DFT results

Crystal	Space group	Method	Formation energy [eV atom⁻¹]
Ba<sub>3</sub>B<sub>6</sub>Sn<sub>2</sub>O<sub>16</sub>	P-1	GGA-PBEsol	-2.5